DFT results

When the (010) surface of RuSbAs (P2$_1$/c) (t$_{film}$ = 12.8 Å) is calculated with HSE06, the calculated energy gap is 0.61 eV.